DFT results

[r2SCAN] tungsten(IV) sulfide (P63/mmc, hexagonal), [11-20] axis strained uniaxially by +1%: calculated band gap = 0.98 eV [measured: unstrained WS2 (P63/mmc): band gap 1.4 eV (bulk, indirect)]
[HSE03] AlGaSb2 (P-4m2, tetragonal): calculated band gap = 1.01 eV